DFT results

With r²SCAN, we obtain for H interstitial defect in amorphous InGaZnO$_4$, cooling rate = 270 K/ps (remark: a learned potential made the glass; not checked against measurements; the RPA puts such levels lower in energy; some of its traps are shallow in r2SCAN, and may ionise in a larger cell) a standard deviation over samples of the transition level (+1/-1, between each charge's most stable site) of 0.22 eV.